Calculated properties

hafnium tetrakis(dimethylamide) on bare GaP(110) (molecular adsorption, coverage 0.80 nm⁻²) was studied in ωB97M-V//r²SCAN+rVV10 (remark: the same calculation in r2SCAN+rVV10 missed its lab check), where its energy of adsorption, negative when adsorption is favorable equals -2.63 eV. the aqueous cleavage of the Si-N bond of Si(OPO(OH)2)(OH)2-NHSiH3 (a cluster model of nitride in phosphoric acid) by H2PO4⁻ (3 further explicit waters, etchant at 1 mol/L, associative path) was studied in ωB97M-V/SMD//B3LYP-D4 (remark: this method missed its lab check; ωB97M-V's Si-N barriers are far below those from measured etch rates), where its gas-phase electronic energy component of the Gibbs free energy of activation at 25 °C equals 114.8 kJ/mol, its contribution of implicit solvation to the free energy of activation at 25 °C equals -91.6 kJ/mol, its vibrational zero-point term in the activation Gibbs energy at T = 25 °C equals 7.0 kJ/mol, its thermal enthalpy correction to ΔG‡ (excluding ZPE) at 25 °C equals -3.2 kJ/mol and its −TΔS contribution to ΔG‡ at 25 °C equals 7.5 kJ/mol. F-43m AlP containing 3.8×10²⁰ cm⁻³ of C_P defects (1.56% of P sites) (periodic charge-neutral doping, pristine r2SCAN lattice constants, SOC not included) was studied in TASK on r²SCAN geometries (remark: not checked against measurements), where its dopant scattering strength for holes 0.12 eV from the band edge at scattering vector 0.50 Å⁻¹, as rms matrix element times cell volume equals 11 eV Å³. O_i point defect near the interface of a-HfO2 on a-InGa3Zn2O8 (located 2.5 Å from interface 1 within a-HfO2, at q = +2 bonded to 2 Hf + 1 O, at q = -2 bonded to 3 Hf + 1 Zn) was studied in HISS (remark: one site in one model; includes a wider rearrangement of the stack; the defect moves or rebonds away from this site; the same calculation in HSE06 missed its lab check), where its spacing of the (q/q−1) and (q+1/q) charge transition levels, U_eff = ε(q/q−1) − ε(q+1/q), at q = -1 equals -1.00 eV. Within rev-vdW-DF2, an ordered monolayer of the phosphonic acid C7H9O3P (R-PO(OH)2 → RPO3H* + H*, R = benzyl, H* on a surface anion) on pristine m-HfO2(-111) (4.58 molecules/nm², 2 per cell) (remark: this kind of calculation missed its lab check; such tilts were far too large; a proton has passed between the heads, so the equation gives their average form) is found to have a mean θ_tilt (tail axis to surface normal) of 17.5 °. water-induced Ga–O bond scission in aqueous GaCl2(H2O)-OGa(OH)2(H2O) (a molecular model of Ga2O3) (hydrolysis in pure H₂O, 3 explicit waters in addition to the reactants) was studied in ωB97M-V/SMD//B3LYP-D4 (remark: this method missed its lab check; the metal has fewer neighbors than in many solids, so may react far more easily than its film; the metal may hold too few waters; ωB97M-V's barriers on metals are below measured ones; forms with a further bridge, which can be much lower, were left out), where its Δ‡G at 25 °C (greatest increase from the reactants or any preceding local minimum) equals 28.0 kJ/mol and its log10 of the per-bond transition state theory rate in s⁻¹ at 25 °C in pure H2O equals 7.9. One H2O molecule in amorphous GeSe (at one cell's lowest site, centred 2.63 Å from the nearest atom of the undisturbed glass, closest contact H to Se 2.17 Å, at rest) was studied in r²SCAN+rVV10 (remark: a learned potential made the glass), where its 7th highest harmonic vibrational wavenumber of the guest in the rigid glass equals 280 1/cm, its 8th highest harmonic vibrational wavenumber of the guest in the rigid glass equals 200 1/cm and its 9th highest harmonic vibrational wavenumber of the guest in the rigid glass equals 170 1/cm. Within DFT-LDA, Ge-substituted Hf0.75Zr0.25O2 with the tetragonal P42/nmc structure and an Ge cation fraction of 6.25% (fully relaxed, single Hf23Zr7Ge2O64 SQS) (remark: the same calculation in r2SCAN+rVV10 missed its lab check; the cell is held, and may deform if free) is found to have an average clamped static dielectric constant of 42.7, a smallest principal value of ε_r^S (static) of 20.1, an intermediate principal static dielectric constant at constant strain of 52.2 and a maximum principal static dielectric constant, strain-clamped of 55.8.